Calculated properties

| Crystal | Space group | Method | Electrons per atom (filled shells, O 2p) | Band centre from the valence band top (filled shells, O 2p) [eV] |
|---|---|---|---|---|
| Ba$_3$CaSb$_2$O$_9$ | C2/c, no. 15 | r2SCAN | 5.2 | -1.56 |